First-principles data

- ZrO2 (Pca2₁) doped with Ti at 6.25% of the cation sublattice, (111) film at +2% biaxial strain, one quasi-random Zr30Ti2O64 cell, uniform polarization reversal with oxygen crossing the cation planes, through Pbcm: PBEsol (remark: not checked against measurements) activation barrier for ferroelectric switching 146.8 meV per formula unit, relative energy of the reversed state (initial state = 0, dopants not redistributed) 4.7 meV per formula unit, c-axis spontaneous polarization, half the polarization change on switching 73.4 μC/cm2
- polar orthorhombic (Pca21) ZrO2 with Mg on 3.12% of the cation sites and compensating vacancies on 1.56% of the O sites, (111) film at +2% biaxial strain, one quasi-random Zr31MgO63 cell, uniform polarization reversal through the tetragonal structure: r2SCAN+rVV10 (remark: not checked against measurements) activation barrier for ferroelectric switching 19.7 meV per formula unit, relative energy of the reversed state (initial state = 0, dopants not redistributed) 5.6 meV per formula unit, c-axis spontaneous polarization, half the polarization change on switching 43.1 μC/cm2, out-of-plane Ps 24.5 μC/cm2
- wurtzite Al0.67Sc0.33N with 16.7% Ga on the cation sublattice, (0001) film at -2% biaxial strain, one quasi-random Al24Sc16Ga8N48 cell, uniform polarization reversal through the layered hexagonal structure: HSE06 on r2SCAN+rVV10 geometries (remark: not checked against measurements) activation barrier for ferroelectric switching 410.1 meV per formula unit
- HfO2:(Al,F) in the polar Pca2₁ phase, 12.5% cation-site Al and 6.25% anion-site F, stress-free, one quasi-random Hf28Al4O60F4 cell, uniform polarization reversal with oxygen crossing the cation planes, through Pbcm: LDA (remark: not checked against measurements; a more distorted form of the stress-free polar phase is lower) activation barrier for ferroelectric switching 143.3 meV per formula unit, relative energy of the reversed state (initial state = 0, dopants not redistributed) 16.4 meV per formula unit, c-axis spontaneous polarization, half the polarization change on switching 79.5 μC/cm2
- wurtzite Al0.75Sc0.25N with 8.33% La on the cation sublattice, stress-free, one quasi-random Al32Sc12La4N48 cell, uniform polarization reversal through the layered hexagonal structure: r²SCAN (remark: not checked against measurements) activation barrier for ferroelectric switching 190.0 meV per formula unit, relative energy of the reversed state (initial state = 0, dopants not redistributed) 22.0 meV per formula unit, c-axis spontaneous polarization, half the polarization change on switching 111.0 μC/cm2
- wurtzite GaN with 25% Y on the cation sublattice, stress-free, one quasi-random Ga36Y12N48 cell, lowest unconstrained path found for polarization reversal in 48 formula units: LDA (remark: not checked against measurements) activation barrier for ferroelectric switching 88.0 meV per formula unit
- polar orthorhombic (Pca21) ZrO2 with Ca on 3.12% of the cation sites and compensating vacancies on 1.56% of the O sites, (001) film at +3% biaxial strain, one quasi-random Zr31CaO63 cell, lowest unconstrained path found for polarization reversal in 32 formula units: r2SCAN+rVV10 (remark: not checked against measurements; the path passes a structure below both polar states; its saddle is one of uniform reversal) activation barrier for ferroelectric switching 7.6 meV per formula unit
- In- and Ta-codoped o-ZrO2 (Pca2₁), In at 3.12% and Ta at 3.12% of the cation sublattice, stress-free, one quasi-random Zr30InTaO64 cell, lowest unconstrained path found for polarization reversal in 32 formula units: PBEsol (remark: not checked against measurements) activation barrier for ferroelectric switching 37.0 meV per formula unit